SiC (F-43m, cubic), interstitial N at the core of the 90° Shockley partial dislocation with C core atoms, Burgers vector 1/6⟨112⟩, line along ⟨110⟩, glide plane (111), core structure: glide set, with the double-period reconstruction, one defect per 12.3 Å of line by r²SCAN (remark: not checked against measurements) → charge transition level ε(+1/0) at the dislocation core, relative to the bulk VBM 0.91 eV, (+3/+1) transition level above the bulk valence band maximum for the defect in bulk material 0.54 eV, (+1/0) transition level above the bulk valence band maximum for the defect in bulk material 0.74 eV
GaAs (F-43m, cubic), substitutional Mg on the Ga site at the As core of the vacancy Frank partial, Burgers vector 1/3⟨111⟩, line along ⟨110⟩, fault plane (111), lowest core structure found, one defect per 16.0 Å of line by HSE06 on r2SCAN geometries (remark: not checked against measurements; includes the potential of a charged line, which depends on the cell) → charge transition level ε(+1/-1) at the dislocation core, relative to the bulk VBM 0.66 eV
Si (Fd-3m), interstitial Ta at the Frank partial of vacancy type, Burgers vector 1/3⟨111⟩, line along ⟨110⟩, fault plane (111), core structure: 5/7 ring, with every atom fourfold, one defect per 15.4 Å of line by r²SCAN (remark: not checked against measurements) → charge transition level ε(+1/0) at the dislocation core, relative to the bulk VBM 0.26 eV, charge transition level ε(0/-1) at the dislocation core, relative to the bulk VBM 0.50 eV, (+2/+1) transition level above the bulk valence band maximum for the defect in bulk material 0.13 eV, (+1/0) transition level above the bulk valence band maximum for the defect in bulk material 0.27 eV, (0/-1) transition level above the bulk valence band maximum for the defect in bulk material 0.65 eV